Computed values

## Pd5SnPb in No. 123, uniaxial strain ∥ [001]: +0.5%
PBEsol results
computed band gap: 0.00 eV

## C4H9NO4Se in No. 7
r2SCAN+D3(BJ) results
volume per atom: 9.7 Å³/atom

## BaSc2S4O12 in P-1
HSE06 results
D_calc: 3.146 g cm⁻³
avg. NN distance r_NN: 1.645 Å
a: 5.198 Å
unit cell dimension b: 7.037 Å
lattice constant c: 7.937 Å
average of the 3 shortest interatomic distances from the S site: 1.524 Å

## Sn5Se6 in R-3m, +1% biaxial strain in the (0001) plane
rev-vdW-DF2 results
density of states N(E) averaged over approximately E_F ± 0.4 eV: 0.463 states/eV per atom
energy relative to the unstrained structure: 0.823 meV per atom
half-trace of the in-plane stress tensor (compression negative): 0.438 GPa